{"compound": "hydroxylated α-Al2O3(0001), with 15.3 bridging OH per nm²", "system": "C atom (in C4H10AlO4; bonded to H, O and 2 C) of the adsorbed product of the step O-AlMe(OiPr)* + O3 → O-Al(OiPr)(OOOMe)* (earlier: AlMe2(OiPr) monomer binds at O-H and loses Me as CH4), coverage 0.73 per nm²", "method": "HSE06 ΔSCF on r2SCAN+rVV10 geometries", "remark": "its lab check passed, but had no case like this; the product may have lower forms", "core-level C 1s binding energy (from the vacuum level of the adsorbate-free surface, calibrated to one measured line) [eV]": 290.20}
{"compound": "hydroxylated wurtzite ZnO(10-10) (OH_t 3.0 nm⁻², OH_br 3.0 nm⁻², H2O 3.0 nm⁻²)", "system": "C atom (in C9H24HfN3; bonded to 3 H and N; 2.5 Å above the adsorbate-free surface's top heavy atom) of the adsorbed product of the step O-H* + Hf(NEtMe)4 → O-Hf(NEtMe)3* + HNEtMe, 0.75 nm⁻² coverage", "method": "r2SCAN ΔSCF on r2SCAN+rVV10 geometries", "remark": "its lab check passed, but had no case like this; the product may have lower forms", "core-level C 1s binding energy (from the vacuum level of the adsorbate-free surface, calibrated to one measured line) [eV]": 290.18}
{"compound": "bare Ru(0001)", "system": "C atom (bonded to O and Co, and to 3 Ru of the surface) of intact adsorbed Co(CO)3(NO), coverage 0.99 per nm²", "method": "RPBE ΔSCF on r2SCAN+rVV10 geometries", "remark": "its lab check passed, but had no case like this; partly dissociated, with a bond stretched by over 18%", "core-level C 1s binding energy (from the Fermi level, calibrated to one measured line) [eV]": 285.43}
{"compound": "clean W(110)", "system": "C atom (in C8H21N2Si; bonded to 3 H and C; one of 3 alike) of reacted SiH2(NEt2)2 (split into C8H21N2Si (on W) and H (on W)), 0.67 nm⁻² coverage", "method": "RPBE ΔSCF on r2SCAN+rVV10 geometries", "remark": "its lab check passed, but had no case like this; other products may be lower; the hole is probably overscreened in this small cell; a charge-transfer final state, so the main line may lie higher", "core-level C 1s binding energy (from the Fermi level, calibrated to one measured line) [eV]": 285.60}
{"compound": "bare Ge(100), with buckled dimers (p(2×2))", "system": "C atom (bonded to 2 C and F; one of 2 alike) of intact adsorbed hexafluorobutadiene, coverage 0.78 per nm²", "method": "PBEsol ΔSCF on r2SCAN+rVV10 geometries", "remark": "its lab check passed, but had no case like this; less sure, as electrons probably drifted into a level that the hole pulls down", "core-level C 1s binding energy (from the vacuum level of the adsorbate-free surface, calibrated to one measured line) [eV]": 291.55}
{"compound": "β-Si3N4(0001) with 6.0 NH2 and 6.0 NH per nm²", "system": "C atom (in a molecule with no bond to the surface; bonded to H, 2 C and Hf; one of 8 alike) of intact adsorbed Hf(MeCp)2Me(OMe), coverage 0.67 per nm²", "method": "PBEsol ΔSCF on r2SCAN+rVV10 geometries", "remark": "its lab check passed, but had no case like this", "core-level C 1s binding energy (from the vacuum level of the adsorbate-free surface, calibrated to one measured line) [eV]": 288.89}
{"compound": "α-cristobalite SiO2(101) with 4.9 single silanols per nm²", "system": "C atom (bonded to 2 H, O and C; one of 4 alike) of intact adsorbed Zr(OEt)4, coverage 0.61 per nm²", "method": "PBEsol ΔSCF on r2SCAN+rVV10 geometries", "remark": "its lab check passed, but had no case like this", "core-level C 1s binding energy (from the vacuum level of the adsorbate-free surface, calibrated to one measured line) [eV]": 291.76}
{"compound": "bare Cu2O(111)", "system": "C atom (in CH3; bonded to 3 H, and to Cu of the surface) of reacted Hf(MeCp)2Me(OMe) (split into C13H17HfO (on O) and CH3 (on Cu)), coverage 0.81 per nm²", "method": "PBEsol ΔSCF on r2SCAN+rVV10 geometries", "remark": "its lab check passed, but had no case like this; another termination may be more stable; the surface is metastable, as it has a lower form; includes a rearrangement of the slab; other products may be lower", "core-level C 1s binding energy (from the vacuum level of the adsorbate-free surface, calibrated to one measured line) [eV]": 288.05}
{"compound": "hydroxylated (-111) surface of monoclinic HfO2 with 2.3 terminal and 2.3 bridging OH groups per nm²", "system": "C atom (in C8H20N2OTa; bonded to 2 H, N and C; one of 2 alike) of the adsorbed product of the step O-Ta(NtBu)(NEt2)2* + H2O → O-Ta(NtBu)(NEt2)(OH)* + HNEt2 (earlier: Ta(NtBu)(NEt2)3 binds at O-H and loses NEt2 as HNEt2), 0.76 nm⁻² coverage", "method": "HSE06 ΔSCF on r2SCAN+rVV10 geometries", "remark": "its lab check passed, but had no case like this; the product may have lower forms", "core-level C 1s binding energy (from the vacuum level of the adsorbate-free surface, calibrated to one measured line) [eV]": 291.05}
{"compound": "bare Mo(110)", "system": "C atom (bonded to H and 2 C, and to Mo of the surface; C-C 1.43 to 1.47 Å, C-surface Mo 2.49 Å; one of 3 alike) of intact adsorbed SiPh(OMe)3, coverage 0.65 per nm²", "method": "RPBE ΔSCF on r2SCAN+rVV10 geometries", "remark": "its lab check passed, but had no case like this", "core-level C 1s binding energy (from the Fermi level, calibrated to one measured line) [eV]": 284.68}
{"compound": "hydroxylated m-ZrO2(-111) at a bridging OH coverage of 4.5 nm⁻²", "system": "C atom (in C9H17N2O3Zr; bonded to H, 2 C and Zr; one of 5 alike) of the adsorbed product of the step O-Zr(C5H5)(NMe2)2* + O3 → O-Zr(C5H5)(NMe2)(NMeCH2-OOOH)* (earlier: ZrCp(NMe2)3 binds at O-H and loses NMe2 as HNMe2), 0.75 nm⁻² coverage", "method": "HSE06 ΔSCF on r2SCAN+rVV10 geometries", "remark": "its lab check passed, but had no case like this; the product may have lower forms", "core-level C 1s binding energy (from the vacuum level of the adsorbate-free surface, calibrated to one measured line) [eV]": 289.24}
{"compound": "(0001)-oriented hexagonal La2O3 with a hydroxylated surface carrying 10.0 OH sites per nm²", "system": "C atom (in C6H17N2OZr; bonded to 2 H, N and C; one of 2 alike) of the adsorbed product of the step O-Zr(NEtMe)3* + H2O → O-Zr(NEtMe)2(OH)* + HNEtMe (earlier: Zr(NEtMe)4 binds at O-H and loses NEtMe as HNEtMe), 0.83 nm⁻² coverage", "method": "PBEsol ΔSCF on r2SCAN+rVV10 geometries", "remark": "its lab check passed, but had no case like this; one of several forms of this termination; the surface is metastable, as it has a lower form; the product may have lower forms; a little less sure, as it converged slowly", "core-level C 1s binding energy (from the vacuum level of the adsorbate-free surface, calibrated to one measured line) [eV]": 289.44}
{"compound": "clean Ir(111)", "system": "C atom (bonded to H and 2 C, and to Ir of the surface) of intact adsorbed (1,5-cyclooctadiene)(ethylcyclopentadienyl)iridium, 0.63 nm⁻² coverage", "method": "r2SCAN ΔSCF on r2SCAN+rVV10 geometries", "remark": "its lab check passed, but had no case like this; partly dissociated, with a bond stretched by over 18%", "core-level C 1s binding energy (from the Fermi level, calibrated to one measured line) [eV]": 283.63}
{"compound": "bare Si(100) slab with p(2×2) dimer buckling", "system": "C atom (bonded to 3 H and C; one of 4 alike) of intact adsorbed Zr(NEtMe)4, 0.42 nm⁻² coverage", "method": "HSE06 ΔSCF on r2SCAN+rVV10 geometries", "remark": "its lab check passed, but had no case like this; partly dissociated, with a bond stretched by over 18%", "core-level C 1s binding energy (from the vacuum level of the adsorbate-free surface, calibrated to one measured line) [eV]": 290.25}
{"compound": "clean Cu(111)", "system": "C atom (in C5H5; bonded to H and 2 C, and to Cu of the surface; one of 5 alike) of reacted LaCp3 (split into C10H10La (on Cu) and C5H5 (on Cu)), 1.14 nm⁻² coverage", "method": "r2SCAN ΔSCF on r2SCAN+rVV10 geometries", "remark": "its lab check passed, but had no case like this; other products may be lower", "core-level C 1s binding energy (from the Fermi level, calibrated to one measured line) [eV]": 284.28}
{"compound": "GaN(0001), with NH2 on three in four of the top Ga atoms and NH3 on the rest", "system": "C atom (in C5HF6O2, which has no bond to the surface; bonded to 3 F and C; one of 2 alike) of reacted hexafluoroacetylacetone (enol) (split into C5HF6O2 (with no bond to the surface) and H (on N)), coverage 0.95 per nm²", "method": "HSE06 ΔSCF on r2SCAN+rVV10 geometries", "remark": "its lab check passed, but had no case like this; the slab has an unscreened polarization field; the slab's own field lowers the top's lines by roughly 0.2 eV against the substrate's; other products may be lower", "core-level C 1s binding energy (from the vacuum level of the adsorbate-free surface, calibrated to one measured line) [eV]": 296.32}